With r²SCAN, we obtain for an unsupported (111) film with a thickness of 0.68 nm, made of ScAl [Pm-3m] (7-layer slab, Al-terminated on both sides) a relaxed interlayer distance between layers 1 and 2 from the top of 0.751 angstrom, a relaxed interlayer distance between layers 2 and 3 from the top of 0.944 angstrom and a relaxed interlayer distance between layers 3 and 4 from the top of 1.104 angstrom. With r²SCAN, we obtain for an unsupported (001) film with a thickness of 1.83 nm, made of ZrSi2 [Cmcm] (10-atomic-layer-thick film) a relaxed interlayer distance between layers 1 and 2 from the top of 1.766 angstrom, a relaxed interlayer distance between layers 2 and 3 from the top of 1.873 angstrom and a relaxed interlayer distance between layers 3 and 4 from the top of 1.830 angstrom. Calculations on an unsupported (111) film with a thickness of 0.76 nm, made of CoSi [P213] (12 atomic layers, inequivalent faces, top face Co-terminated and cut 0.71 Å above the next Si layer, with an ordered O overlayer of 3 atoms/nm² on the top face) with r²SCAN (remark: magnetic here, unlike the bulk, perhaps spuriously) yield a relaxed interlayer distance between layers 1 and 2 from the top of 0.307 angstrom, a relaxed interlayer distance between layers 2 and 3 from the top of 0.903 angstrom and a relaxed interlayer distance between layers 3 and 4 from the top of 0.897 angstrom. With r²SCAN, we obtain for an unsupported (100) film with a thickness of 3.06 nm, made of RuSi [Pm-3m] (21-layer slab, Si-terminated on both sides) a relaxed interlayer distance between layers 1 and 2 from the top of 1.565 angstrom, a relaxed interlayer distance between layers 2 and 3 from the top of 1.381 angstrom and a relaxed interlayer distance between layers 3 and 4 from the top of 1.523 angstrom.